Calculated properties

Crystal  Case  Method  Remark  O 1s binding energy (referenced to the vacuum level of the adsorbate-free surface, calibrated to one measured line) [eV]  O 1s core-level shift with respect to the substrate line [eV]
amorphous SiO₂ with a surface OH density of 4.1 nm⁻²  O atom (in C2H6HfO2; bonded to C and Hf; accepting an H bond from O; one of 2 alike) of the adsorbed product of the step O-H* + O-Hf(OMe)3* → (O)2Hf(OMe)2* + MeOH (earlier: Hf(OMe)4 monomer binds at O-H and loses OMe as MeOH), at a coverage of 0.69/nm²  HSE06 ΔSCF on r2SCAN+rVV10 geometries  its lab check passed, but had no case like this; one small patch, and a learned potential made the glass; the surface is metastable, as it has a lower form; the product may have lower forms  537.47  -0.70